DFT results

Ge in Fd-3m, No. 227, ordered alloy formed by replacing 1 out of every 16 Ge atoms with Al, F-43m Ge₁₅Al cell, zero net charge, (111)[11-2] shear deformation with all other strains free to relax; HSE06 on r2SCAN geometries (remark: on a coarse k-mesh that may miss the band edges); band gap at the r2SCAN peak stress (highest occupied to lowest unoccupied level, zero if the solute adds carriers): 0.00 eV
the reaction Mo(CH2CHCH2)Cp(CO)2* → Mo(CH2CCH2)Cp(CO)2* + H* on Mo(321) precovered with 10.8 O per nm², 1.67 nm² cell; rev-vdW-DF2 (remark: this method missed its lab check on clean surfaces' barriers); transition-state energy relative to the gas-phase reactant: 0.40 eV
bilayer of α-In2Se3-type In2Te3 (fourfold side down) sliding from AbBcA BaAcB to AbBcA CbBaC stacking, stacking sequence read from the bottom up, capital letters denote anions; r2SCAN+rVV10 (remark: a layer's own planes slip at some shifts, so it may keep its form only by symmetry); lattice const. (fixed to the 1L value): 4.324 angstrom
MgO, Mg-site Li (Li_Mg), spin state with total moment 1 μB for defect charge 0 and 0 μB for defect charge -1; HSE06 hybrid DFT (remark: such values missed their lab check); effective vibrational quantum ħΩ at charge 0 along the generalized coordinate Q between charge states 0 and -1: 50 meV; ΔE_rel at q = -1, initial geometry q = 0: 1.17 eV; SHR in charge state -1, from the geometry of charge state 0: 16; effective vibrational quantum ħΩ at charge -1 along the generalized coordinate Q between charge states 0 and -1: 65 meV; emission FWHM at 0 K for electron capture in charge state 0: 0.73 eV
cubic MgZn₃Se₄ in P-43m, No. 215, N interstitial (Nᵢ), chemically ordered alloy; HSE06 hybrid DFT (remark: a lower state may be missing; this method missed its lab check on levels); zero-phonon line for hole capture in charge state -1: 1.78 eV; relaxation energy for hole capture in charge state -1: 0.96 eV; avg. phonon energy (h⁺ capture at q = -1): 30 meV; classical barrier for nonradiative hole capture in charge state -1: 0.17 eV; PL band maximum ħω_max for radiative capture of a VBM hole in charge state -1: 0.81 eV; full width at half maximum of the emission band at 300 K for hole capture at charge -1: 0.55 eV
amorphous In-Ga-Zn oxide (In:Ga:Zn = 1:1:2), In atom (neighbours O at 2.04, 2.06, 2.06 and 2.11 Å; nearest metal Zn at 2.91 Å; 5.27 Å from the defect) at an O vacancy with one H 4.3 Å away (charge 0; as H on metal; the missing O was bonded to 2 In and 2 Zn; the metals nearest to the vacant site are Zn at 1.9 Å, In at 2.1 Å, Zn at 2.2 Å, Zn at 2.6 Å and Zn at 3.2 Å); r2SCAN meta-GGA (remark: a learned potential made the glass; it may ionize in a larger cell; this form is never the stable one in HSE06); l = 0 component of the spin population in the atom's PAW augmentation sphere: 0.003 electrons; p-electron spin moment of the atom within its PAW sphere: 0.000 electrons; d-orbital spin population in the atom's PAW sphere: 0.000 electrons
orthorhombic Ni₂Si in Pnma, No. 62, vacancy-mediated migration of Ga, substitutional on the Ni site, paired with a Ni vacancy, b < a < c setting; PBEsol on r2SCAN geometries (remark: the same calculation in r2SCAN missed its lab check); extrinsic diffusion activation energy (fixed vacancy concentration): 1.08 eV
Ni3Si in Pm-3m, Zn on Ni's site; r2SCAN meta-GGA (remark: not checked against measurements); dissolution energy of Zn with elemental bulk Zn and Ni as reference states: 0.34 eV
an interstitial O at the 180° domain wall on (100) in polar orthorhombic (Pca21) HfO2, with the tetragonal pattern reversed and the polar layers in register, charge -2, defect at (0, 0, 0.5) of the non-polar parent's cell, one defect per 51 Å² of wall; HSE06 on r2SCAN+rVV10 geometries (remark: not checked against measurements; the interstitial leaves its cage as the wall passes; the defect changes its form as the wall passes; a layer can be half reversed, so the wall's places are only nominal; the extra O can hold its layer partly reversed; the wall slides freely from some places; uncorrected for its images' field, which can attract the wall); defect–domain-wall binding energy (positive = attractive): 0.406 eV
perovskite-type BaTiO₃ in which lanthanum replaces 1 of the barium atoms and scandium replaces 1 of the titanium atoms in 8 formula units, one SQS supercell relaxed to zero stress, R3m symmetry; r2SCAN+rVV10 (remark: not checked against measurements); mean barium–ligand distance: 2.841 angstrom; min. Ba bond length: 2.762 angstrom; effective coordination number of Ba: 11.9; largest Ba displacement magnitude u_max from ideal positions: 0.09 angstrom; mean lanthanum–ligand distance: 2.716 angstrom; min. La bond length: 2.567 angstrom
monoclinic WO₃ in P2₁/c, No. 14, Au interstitial (Auᵢ); r2SCAN meta-GGA (remark: a lower state may be missing; the spin is unsure); no. of unpaired e⁻ (charge +4): 1; no. of unpaired e⁻ (charge +3): 0.0; no. of unpaired e⁻ (charge +2): 1; no. of unpaired e⁻ (charge +1): 0.0
hydroxylated α-cristobalite SiO₂(101) (single silanols, 4.9 OH/nm²), band of the torsion of OH bonded to Hf (one mode per cell) at the reacting site after the step O-HfI3* + H2O → O-HfI2(OH)* + HI (earlier: HfI4 binds at O-H and loses I as HI), supercell cross-section 1.6 nm²; rev-vdW-DF2 (remark: such values missed their lab check in r2SCAN+rVV10; the product may have lower forms; less sure, as it couples to atoms that were held); harmonic frequency: 337 cm⁻¹
monoclinic ZrO₂, Zr-site Ru (Ru_Zr), charge +1, spin 3/2, about C1 symmetry, nucleus: O with 1 Ru at 1.91 Å and 2 Zr at 2.26 to 2.27 Å, 1.91 Å from the atom with the most spin; HSE06 hybrid DFT; ¹⁷O Fermi contact term: -5.69 MHz; ¹⁷O anisotropic HFCC A_aniso (A∥ = A_iso + 2A_aniso): 6.93 MHz; e²qQ/h for ¹⁷O: -5.20 MHz; nuclear quadrupole coupling asymmetry η: 0.13; Voronoi spin population of the atom: 0.218 electrons; local s-channel spin population (PAW-sphere projection): 0.003 electrons
aqueous oxidation of the Ge-H bond of Ge(GeH3)3-H (a cluster model of germanium) by H2O2 with F⁻, one-step oxidation mechanism, with 3 additional explicit waters, etchant as a preformed complex at 1 M; LC-ωPBE-D3(BJ)/SMD//B3LYP-D4 (remark: this method missed its lab check; the change with temperature is unreliable; B3LYP-D4 and ωB97M-V disagree, so the saddle may be misplaced; ωB97M-V's barriers for Ge and SiGe are far above those from measured etch rates); log10 of the reaction rate per bond in 1/s from the Eyring equation at 80 °C with the preassociated etchant complex at 1 M: -14.9
GaN, Cd–In complex (Cd_Ga–In_Ga), charge 0, spin 1/2, about Cs symmetry, nucleus: N with 2 Ga at 1.89 Å, 1 In at 2.11 Å and 1 Cd at 2.14 Å, 3.39 Å from the atom with the most spin; PBEsol on HSE06 geometries; ¹⁴N Fermi contact hyperfine constant: 4.51 MHz; axial part b of the ¹⁴N hyperfine interaction (A∥ = a_iso + 2b): 6.36 MHz; quadrupolar coupling constant CQ for nitrogen-14: 0.64 MHz; Voronoi spin population of the atom: 0.131 electrons
hexagonal TaB₂ in P6/mmm, No. 191, interstitial O (Oᵢ) diffusion; r2SCAN meta-GGA (remark: not checked against measurements; the real crystal is probably full of vacancies, unlike this ideal one; a lower path may have been missed); diffusion barrier in the (001) plane without zero-point correction: 0.91 eV; ZPE-corrected diffusion barrier in the (001) plane: 0.87 eV